Computed values

According to r2SCAN, a Ga atom (bonded to 4 O; to 5 O without the defect; 2.45 Å from the defect) at an O vacancy holding one H (charge +1; as H on metal; the missing O was bonded to 2 Ga and 1 Zn; nearest metals Zn at 2.2 Å, Ga at 2.2 Å, Ga at 2.4 Å, Zn at 2.8 Å and Ga at 3.2 Å) in amorphous form of InGaZnO4 (remark: such values missed their lab check; a learned potential made the glass) has a gallium-71 quadrupolar coupling C_Q of 9.0 MHz and an EFG asymmetry parameter η of 0.28.